At the HSE06 level, bismuth titanium selenide (BiTiSe₂) (C2/c) shows a maximum magnitude of the atomic-sphere moment μ(Ti) of 0.69 μ_B.
At the HSE06 level, cesium barium nickel chloride (CsBaNiCl₆) (I4̄m2) shows a maximum magnitude of the atomic-sphere moment μ(Ni) of 1.08 μ_B.
At the HSE06 level, Y₂FeSbO₇ (Imma) shows a maximum magnitude of the atomic-sphere moment μ(Fe) of 4.06 μ_B.
At the HSE06 level, Nb₂Se₃S (P6̄m2) shows a maximum magnitude of the atomic-sphere moment μ(Nb) of 0.59 μ_B.
According to HSE06, calcium molybdenum fluoride (Ca₂MoF₈) (C2/m) has a maximum magnitude of the atomic-sphere moment μ(Mo) of 1.16 μ_B.
According to HSE06, barium osmium nitride (Ba₃OsN₃) (P6₃/m) has a maximum magnitude of the atomic-sphere moment μ(Os) of 0.56 μ_B and a maximum magnitude of the atomic-sphere moment μ(N) of 0.17 μ_B.
According to HSE06, silver palladium aluminum fluoride (Ag₂PdAlF₆) (P1̄) has a maximum magnitude of the atomic-sphere moment μ(Pd) of 0.81 μ_B.
At the HSE06 level, Ba4Ag2Mn2O2(AsO3)(AsO4)3 (P1) shows a maximum magnitude of the atomic-sphere moment μ(Mn) of 3.31 μ_B.
At the HSE06 level, zinc aluminum chromium oxide (Zn₃Al₄Cr₂O₁₂) (C2/m) shows a maximum magnitude of the atomic-sphere moment μ(Cr) of 2.47 μ_B.
At the HSE06 level, Fe₂H₂Br₇ (P1) shows a maximum magnitude of the atomic-sphere moment μ(Fe) of 3.88 μ_B and a maximum magnitude of the atomic-sphere moment μ(Br) of 0.18 μ_B.
According to HSE06, cesium sodium ruthenium chloride (Cs₂NaRuCl₆) (P3̄m1) has a maximum magnitude of the atomic-sphere moment μ(Ru) of 0.78 μ_B.
At the HSE06 level, rubidium silver manganese chloride (Rb₃AgMn₂Cl₉) (P3̄m1) shows a maximum magnitude of the atomic-sphere moment μ(Mn) of 4.29 μ_B and a maximum magnitude of the atomic-sphere moment μ(Ag) of 0.17 μ_B.
According to HSE06, cesium manganese indium chloride (Cs₂MnInCl₆) (R3̄m) has a maximum magnitude of the atomic-sphere moment μ(Mn) of 4.38 μ_B.
According to HSE06, C₁₂H₁₂CuN₂O₆S (C2/c) has a maximum magnitude of the atomic-sphere moment μ(Cu) of 0.76 μ_B.
At the HSE06 level, Cr(SO₄)₂ (P1) shows a maximum magnitude of the atomic-sphere moment μ(Cr) of 2.43 μ_B and a maximum magnitude of the atomic-sphere moment μ(O) of 0.17 μ_B.
According to HSE06, Mo(PO4)F (C2/m) has a maximum magnitude of the atomic-sphere moment μ(Mo) of 1.07 μ_B.
According to HSE06, Mn2TiF8 (C2/m) has a maximum magnitude of the atomic-sphere moment μ(Mn) of 4.26 μ_B.
According to HSE06, thallium mercury molybdenum fluoride (TlHg₂MoF₆) (Immm) has a maximum magnitude of the atomic-sphere moment μ(Mo) of 0.53 μ_B.
At the HSE06 level, Sr₂N₂F (C2/c) shows a maximum magnitude of the atomic-sphere moment μ(N) of 0.17 μ_B.
At the HSE06 level, barium strontium cobalt fluoride (BaSr₂CoF₈) (P2/m) shows a maximum magnitude of the atomic-sphere moment μ(Co) of 2.67 μ_B.
According to HSE06, CaNiIO₆ (P312) has a maximum magnitude of the atomic-sphere moment μ(Ni) of 0.87 μ_B.
At the HSE06 level, Ni₂Fe₃Ti(PO₄)₆ (R3) shows a maximum magnitude of the atomic-sphere moment μ(Fe) of 4.03 μ_B and a maximum magnitude of the atomic-sphere moment μ(Ni) of 1.77 μ_B.
At the HSE06 level, potassium platinum arsenide (K₄PtAs₂) (R3̄m) shows a maximum magnitude of the atomic-sphere moment μ(Pt) of 0.53 μ_B and a maximum magnitude of the atomic-sphere moment μ(As) of 0.20 μ_B.
According to HSE06, sodium copper mercury chloride (Na₂CuHgCl₆) (P1) has a maximum magnitude of the atomic-sphere moment μ(Cu) of 0.65 μ_B.